First-principles data

mBEEF run on trigonal ScAlTe2 (P-3m1), (4+4) SL finished: E_f = -0.69 eV per atom
SevenNet-0 (machine-learned potential) run on tetragonal MnVFeSi (I-4m2), (3+3) SL finished: E_f = -0.38 eV per atom
MS2 run on rhombohedral Hf2Fe3As2 (R3m) (remark: doubtful: it includes the strain energy of another functional's geometry) finished: E_f = -0.42 eV per atom
r2SCAN run on tetragonal WMoRuRh (P4/mmm), (4+4) SL finished: E_f = -0.04 eV per atom
HSE06 run on Ru2Ni4Al2C (P4/mmm) (remark: doubtful: it includes the strain energy of another functional's geometry) finished: E_f = -0.33 eV per atom
LDA run on orthorhombic IrIn2Sn2 (Aea2), (1+1) SL (remark: doubtful: it includes the strain energy of another functional's geometry) finished: E_f = -0.16 eV per atom
PET-OMat-S (machine-learned potential) run on tetragonal Ta2Co (I4/mcm) finished: E_f = -0.24 eV per atom
PET-MAD-S 1.6 (machine-learned potential) run on orthorhombic SrMg2AsP (Cmmm), (1+1) SL finished: E_f = -1.03 eV per atom
LDA run on rhombohedral Nb3TaTiMo2 (R-3m), (2+2) SL (remark: doubtful: it includes the strain energy of another functional's geometry) finished: E_f = -0.07 eV per atom
SevenNet-l3i5 (machine-learned potential) run on hexagonal Co10CuPd (P-6m2), (1+1) SL finished: E_f = 0.02 eV per atom
r²SCAN-L run on tetragonal TiNb2Cd (P42/mmc) (remark: doubtful: it includes the strain energy of another functional's geometry) finished: E_f = 0.14 eV per atom
HSE06 run on tetragonal NiSiGe (P4/mmm), (2+2) SL finished: E_f = -0.25 eV per atom
LDA run on SrCaMgH6 (P-3m1), 2 + 2 superlattice finished: E_f = -0.58 eV per atom
LAK run on tetragonal NiPtCu6 (I4mm), (1+1) SL (remark: doubtful: it includes the strain energy of another functional's geometry) finished: E_f = -0.05 eV per atom
PBEsol run on Ca2Al4SnGe (Cmmm) finished: E_f = -0.23 eV per atom
LDA run on hexagonal CsRbAgCuTe2 (P-6m2), (2+2) SL (remark: doubtful: it includes the strain energy of another functional's geometry) finished: E_f = -0.53 eV per atom